DFT results

## tetragonal LaMgGa3 (space group #119)
r2SCAN results
ΔHf: -0.56 eV/atom

## C18H16N2O2 (space group Pnc2)
r²SCAN+rVV10 results
ΔHf: -0.11 eV/atom

## rhombohedral Ga27As25N2 (space group #160)
r2SCAN results
ΔHf: -0.41 eV/atom

## NiInO3 (space group Pnma)
r²SCAN+U results
ΔHf: -1.40 eV/atom